rev-vdW-DF2//r2SCAN+rVV10 gives the reaction Mg* + 2 Cl* + 2 Hacnac(g) → Mg vacancy + Mg(acnac)2(g) + 2 HCl(g) (acnac = 4-iminopent-2-en-2-olate) at a top Mg atom (originally bonded to 5 Cl) on (10-14)-oriented MgCl<sub>2</sub> surface (1.56 nm² supercell) (remark: r2SCAN+rVV10 missed its lab check on which materials etch) an overall reaction energy per removed atom of 2.60 eV.
PBEsol on HSE06 geometries predicts that a nearest-neighbor Zn<sub>Al</sub>–C<sub>Al</sub> pair in alpha-Al<sub>2</sub>O<sub>3</sub> (charge -1, spin 1/2, about C1 symmetry, nucleus: Al with 6 O at 1.75 to 2.06 Å, 3.1 Å from the atom with the most spin) has a ²⁷Al C<sub>Q</sub> of -7.67 MHz and a Voronoi spin population of the atom of 0.011 electrons.
PBEsol with a finer k-mesh on r2SCAN+rVV10 geometries predicts that a RuAl(110)/FE-Hf<sub>0.5</sub>Zr<sub>0.5</sub>O<sub>2</sub>(001) (Pca2_1)/RuAl(110) junction at zero bias (short circuit) (8 cation planes thick, ordered alloy, CsCl-type RuAl strained to fit the film, abrupt single-domain model, polarization counted from cubic fluorite, with 1/2 O added and 1/2 H added for each outermost cation at its top interface, at the top electrode) (remark: the same calculation in r2SCAN+rVV10 missed its lab check; includes any change in the interface's bonding) has a change in the interfacial barrier E<sub>C</sub> − E<sub>F</sub> on ferroelectric switching (P away from minus toward the electrode) of -0.25 eV.
ωB97X-D3(BJ) gives the transition state for the gas-phase silylation reaction IrCl(CO)<sub>3</sub> + Si<sub>2</sub>Cl<sub>6</sub> → Ir(SiCl<sub>3</sub>)(CO)<sub>3</sub> + SiCl<sub>4</sub> (reaction step 2 of 2 on the singlet potential energy surface) an imaginary frequency ν‡ (absolute value) of 129 cm^-1, an internuclear distance R(Ir–Si) of the additional bond between the two reactant fragments of 2.92 Å, a Mayer bond order for the additional inter-reactant Ir-Si bond of 0.21, a length of the shorter additional bond between the reactants (C-Si) of 2.83 Å, a MBO(C–Si) for the shorter additional inter-reactant bond of 0.14 and a r(C-Si) for the longer additional inter-reactant bond of 2.97 Å.
transition-state theory on HSE06-D3(BJ)//r2SCAN+rVV10 gives the reaction H(g) + F* → HF(g) (abstraction by a radical) at a surface Ge atom on F-covered Ge(111) (1.25 nm² cell) (remark: r2SCAN+rVV10 missed its lab check on barriers) a log10 of the reaction rate per free site in s⁻¹ from the gas at 1 Torr and 300 °C of 2.4, a log10 of the reaction rate per free site in s⁻¹ from the gas at 1 Torr and 400 °C of 3.0 and a log10 of the reaction rate per free site in s⁻¹ from the gas at 1 Torr and 500 °C of 3.4.
PBEsol on HSE06 geometries gives a nearest-neighbor Hf<sub>Si</sub>–Al<sub>Si</sub> pair in alpha-quartz SiO<sub>2</sub> (P3<sub>2</sub>21) (charge 0, spin 1/2, about C1 symmetry, nucleus: Al with 4 O at 1.68 to 1.79 Å, part of the defect, 1.79 Å from the atom with the most spin) (remark: HSE06, which gave the structure, may spread the hole too far; the isotropic part lacks core polarization) a ²⁷Al isotropic hyperfine coupling constant of -24.7 MHz and a ²⁷Al anisotropic hyperfine constant b (A∥ = a + 2b) of 0.55 MHz.
DFT (PBEsol) gives randomly placed Cl atoms on Mo sites in Mo (Im-3m) (12.0 per 100 lattice sites) (remark: many defects may have changed form on relaxing) a typical Cl–Cl NN distance of 2.87 Å, a typical nearest-neighbor distance from Cl to Mo of 2.39 Å and a typical Mo–Mo NN distance of 2.64 Å.
HSE06 on r2SCAN geometries predicts that an O atom (neighbours Ga at 1.83 Å (which has 4 O), Ga at 1.86 Å (4 O), Zn at 2.09 Å (3 O); 3.44 Å from the defect) at an O vacancy holding one H (charge 0; as H on metal; the missing O was bonded to 1 Ga and 3 Zn; nearest metals Zn at 1.8 Å, Ga at 1.9 Å, Zn at 1.9 Å, Zn at 2.0 Å and Zn at 3.7 Å) in amorphous Ga-Zn mixed oxide with a molar Ga-to-Zn ratio of 1:1 (remark: not checked against measurements; a learned potential made the glass; it may ionize in a larger cell; this form is never the stable one in HSE06) has a ¹⁷O isotropic hfcc of -93.0 MHz, a smallest-magnitude ¹⁷O A-tensor principal component of -86.0 MHz, a ¹⁷O hyperfine coupling A<sub>yy</sub> (intermediate-magnitude principal value) of -86.0 MHz and a ¹⁷O HFC tensor principal value of greatest magnitude of -107 MHz.
rev-vdW-DF2 predicts that Co(CH<sub>2</sub>CHCH<sub>2</sub>)(CO)<sub>3</sub>* → Co(CH<sub>2</sub>CHCH)(CO)<sub>3</sub>* + H* over Si-terminated CoSi<sub>2</sub>(111) in the presence of 5.4 CH<sub>3</sub> per nm² (supercell area of 1.49 nm²) (remark: this method missed its lab check on clean surfaces' barriers; the surface itself rearranges; any barrier to entering the layer is left out) has an apparent activation energy relative to the gas-phase reactant of -0.32 eV.
r2SCAN+rVV10 predicts that a shorted capacitor of polar (Pca21) HfO2 (001) between O-ended RuO2(100) electrodes (8 cation planes thick, rutile RuO2 strained to fit the film, abrupt single-domain model, polarization counted from cubic fluorite, polarized from bottom to top, with one O moved from the film's outermost layer into the electrode at the bottom interface, one per 79 Å², neutral cell, planes counted from the interface that the polarization points away from) (remark: not checked against measurements; an electrode reconstructed) has an out-of-plane polar cation–anion displacement δ<sub>z</sub> in cation plane 2 of 0.22 Å, an out-of-plane polar cation–anion displacement δ<sub>z</sub> in cation plane 3 of 0.24 Å, an out-of-plane polar cation–anion displacement δ<sub>z</sub> in cation plane 4 of 0.24 Å, an out-of-plane polar cation–anion displacement δ<sub>z</sub> in cation plane 5 of 0.24 Å, an out-of-plane polar cation–anion displacement δ<sub>z</sub> in cation plane 6 of 0.23 Å and an out-of-plane polar cation–anion displacement δ<sub>z</sub> in cation plane 7 of 0.23 Å.
hybrid DFT (HSE06) predicts that a nearest-neighbor Al<sub>C</sub>–Al<sub>C</sub> pair in cubic diamond (C) (ground-state configuration in each charge state) has a minimum principal component of the elastic dipole tensor for q = 0 (positive = expansive) of 19.3 eV, a middle principal value of the elastic dipole tensor P<sub>ij</sub> at q = 0 (positive = expands the crystal) of 61.9 eV and a maximum eigenvalue of the elastic dipole tensor P<sub>ij</sub> for q = 0 (positive = expansive) of 61.9 eV.
hybrid DFT (HSE06) predicts that Co<sub>Ge</sub> in rutile GeO<sub>2</sub> (μ<sub>tot</sub>(q = -1) = 0 μB, μ<sub>tot</sub>(q = -2) = 1 μB, q = -2 in a metastable atomic configuration) (remark: a lower electronic state was found) has a double acceptor level (−1/−2) above E<sub>v</sub> of 3.77 eV and a double acceptor level (−1/−2) below E<sub>c</sub> of 0.01 eV.